Formula  Symmetry  System  Theory  Remark  Result
FrTe (francium telluride)  No. 55  Sb at the Te position (Sb_Te), sublattice concentration 1/16  HSE06  -  unit-cell parameter a 6.400 angstrom; unit-cell parameter b 12.12 angstrom; c-axis length 5.041 angstrom; average distance from the dopant site to its nearest neighbor 2.770 angstrom; ΔV/V (per-atom volumes) 0.063 %
Cd₃HgS₂Te₂  No. 38  Au at the Cd position (Au_Cd) (site 1 of 2), sublattice concentration 1/12  HSE06  doubtful: the run may have ended in a false, metastable or unconverged electronic or spin state  calculated maximum bandgap in the neighbourhood of the Fermi energy 0.469 eV
GaAl4P2Sb3  Cm  -  r2SCAN  -  formation enthalpy -0.40 eV/atom
Tl₂ZnSnSe₄ (thallium zinc tin selenide)  No. 121  (100)-oriented surface, 8.0-Å-thick slab  PET-OMat-S (machine-learned potential)  -  surface energy per unit area 0.10 J/m2
CaRh₂GeP  No. 107  (100)-oriented surface, 10.1-Å-thick slab  r2SCAN+D3(BJ)  -  electronic DOS in a window of about ±0.2 eV centered on the Fermi energy 0.498 states/eV per atom
Bi₅SbS₃Te₆  No. 8  2D sheet, 1 layer thick  PET-OMAD-S+D3(BJ) (machine-learned potential)  -  energy of cleavage 0.64 J/m2
InSb₂O₄Cl  No. 123  -  HSE06  -  median energy of optical excitations 7.076 eV
intermetallic SrCa₃Ag₃Pd  No. 25  -  r2SCAN  -  formation enthalpy -0.35 eV/atom